Computed values

Ca3MgCdO5 in P3m1, #156 by HSE06 with spin-orbit coupling where it matters, at 300 K => density-of-states mass of the electrons in HSE06 0.51 mₑ
strontium dicarbide in P3_121, #152 by HSE06 with spin-orbit coupling where it matters, at 300 K => density-of-states mass of the electrons in HSE06 1.35 mₑ
Bi2Al4O9 in Pbam by HSE06 with spin-orbit coupling where it matters, at 300 K => density-of-states mass of the electrons in HSE06 0.69 mₑ
calcite-type indium orthoborate in R-3c, #167, carriers: electrons by HSE06 with spin-orbit coupling where it matters, at 300 K => density-of-states mass of the electrons in HSE06 0.46 mₑ